{"formula": "beta-trisilicon tetranitride(0001) surface", "case": "4.4 Å thin film", "xc": "DFT-r2SCAN", "remark": "doubtful: it includes the strain energy of another functional's geometry", "surface energy [J/m²]": 3.20, "experiment": "Si3N4 (phase not stated): mean surface energy = 1.8 J/m² (clean powder)"}